r2SCAN run on TlSc₃(BO₃)₄ [R32] finished: electron mass m* in the basal (ab) plane = 0.70 m0, electron effective mass along c = 1.1 m0